DFT results

* Mn₅NiRh₄ in P3m1, no. 156: PBEsol density of states within about 0.2 eV of the Fermi level 1.093 states/eV per atom, spin polarisation near the Fermi level -5.93 %, largest spin moment on one atom 0.317 μB
* Al₂Co₃B₂ in Cmmm, no. 65: HISS density of states within about 0.2 eV of the Fermi level 0.345 states/eV per atom
* GaFe₄Ti₃ in P4/mmm, no. 123: r2SCAN (remark: doubtful: two programs disagree under PBEsol) density of states within about 0.2 eV of the Fermi level 0.413 states/eV per atom
* Zn₅Er in P6/mmm, no. 191: BEEF-vdW density of states within about 0.2 eV of the Fermi level 1.223 states/eV per atom, spin polarisation near the Fermi level -74.07 %, largest spin moment on one atom 2.441 μB
* RhMgSi₂ in P2₁/m, no. 11: r2SCAN density of states within about 0.2 eV of the Fermi level 0.312 states/eV per atom
* Bi₂ZrNb₃P₂ in P3m1, no. 156: LDA density of states within about 0.2 eV of the Fermi level 0.601 states/eV per atom
* Mg2Ni3Si in R-3m: SCAN density of states within about 0.2 eV of the Fermi level 0.381 states/eV per atom
* Sn₄La₅ in C2/m, no. 12: HISS density of states within about 0.2 eV of the Fermi level 0.507 states/eV per atom